DFT results

Task: estimate the harmonic transition-state theory on optB88-vdW//rev-vdW-DF2 result for *CH3OH → *CH3O + *H on Rh(111) predosed with fluorine to 11.9 atoms nm⁻² (cell cross-section 1.01 nm^2) (remark: the same calculation in rev-vdW-DF2 missed its lab check on clean surfaces' barriers).
Answer: log10 of the forward rate constant in s⁻¹ at 200 °C -7.3, log10 of the forward rate constant in s⁻¹ at 300 °C -3.7, log10 of the forward rate constant in s⁻¹ at 400 °C -1.1, log10 of the reverse rate constant in s⁻¹ at 300 °C, per site at unit coverages 8.5 and log10 of the reactive sticking coefficient at 300 °C, neglecting site blocking by the layer -8.2